hexagonal LaCu2Ga3 (space group P6/mmm), Ga-site Pb, sublattice concentration 1/18
functional: vdW-DF-cx
remark: doubtful: it includes the strain energy of another functional's geometry
substitution energy: 1.30 eV

tetragonal SrCuF4 (space group I4/mcm), F-site S, sublattice concentration 1/16
functional: DFT (PBEsol)
substitution energy: 4.38 eV

TiAl3-type Pd3In (space group I4/mmm), Pd-site Ti (site 2 of 2), sublattice concentration 1/24
functional: r2SCAN meta-GGA
substitution energy: -0.49 eV

cubic barium silicide, Ba-site Ca, sublattice concentration 1/16
functional: DFT (PBEsol)
substitution energy: 0.26 eV

monoclinic NaTl3Cu4Te2O12 (space group C2/m), Cu-site Sb, sublattice concentration 1/8
functional: DFT (PBEsol)
remark: not the ground state
substitution energy: -0.71 eV

tetragonal TiMo5Al2 (space group P-4m2), Al-site Si, sublattice concentration 1/8
functional: HSE06 hybrid DFT
remark: doubtful: it includes the strain energy of another functional's geometry
substitution energy: -0.83 eV

Pd3Se (space group Cmcm), Br substituting for Se, 1 in 8
functional: r2SCAN meta-GGA
substitution energy: 1.22 eV

rhombohedral Mg2Zn2S3Se (space group R3m), Zn-site Ga (next to 4 S), sublattice concentration 1/8
functional: HSE06 hybrid DFT
remark: doubtful: it includes the strain energy of another functional's geometry
substitution energy: 1.75 eV

orthorhombic MgLa2Pt3Zn4 (space group C222), Zn-site Ag (site 1 of 3), sublattice concentration 1/12
functional: HSE06 hybrid DFT
substitution energy: 0.57 eV

monoclinic Ti3GaC (space group C2/m), Ti-site Ta (next to 1 C), sublattice concentration 1/18
functional: MS1
remark: doubtful: it includes the strain energy of another functional's geometry
substitution energy: 0.34 eV

tetragonal Ti4IrAu (space group P4/mmm), Ir-site Pt, sublattice concentration 1/4
functional: optPBE-vdW
substitution energy: 0.17 eV

antiperovskite Sr3SnO (space group Pm-3m), Sn-site S, sublattice concentration 1/8
functional: SevenNet-0 (machine-learned potential)
substitution energy: -0.73 eV

monoclinic Sr3Pt7Zn2 (space group C2/m), Zn-site In, sublattice concentration 1/6
functional: PET-OMat-S (machine-learned potential)
substitution energy: 0.44 eV

cubic Cu3AsS4 (space group P-43m), As-site vanadium, sublattice concentration 1/4
functional: optB88-vdW
remark: doubtful: it includes the strain energy of another functional's geometry
substitution energy: -2.50 eV

rhombohedral ordered Hf0.25Zr0.75C (space group R-3m), C-site N (next to 6 Zr), sublattice concentration 1/16
functional: mBEEF
substitution energy: -2.27 eV

orthorhombic ordered AlP0.5As0.5 (space group C222), As-site Si (site 1 of 2), sublattice concentration 1/12
functional: r2SCAN+SOC
remark: doubtful: it includes the strain energy of another functional's geometry
substitution energy: 2.69 eV